| Crystal | System | Method | Mean Born effective charge of gallium at right angles to the c axis [e] | Mean c-axis Born effective charge of Ga [e] | Mean Born effective charge of lanthanum at right angles to the c axis [e] | Mean c-axis Born effective charge of La [e] | Mean Born effective charge of nitrogen at right angles to the c axis [e] | Mean c-axis Born effective charge of N [e] |
|---|---|---|---|---|---|---|---|---|
| wz-GaN with a cation-site La concentration of 16.7% | σ = 0, single SQS configuration, Ga₄₀La₈N₄₈ | r2SCAN+rVV10 | 2.69 | 2.79 | 3.88 | 4.08 | -2.89 | -3.00 |